DFT results

* rhombohedral Cd₄SSeTe₂ in R3m: LDA average volume per atom 29.6 A^3/atom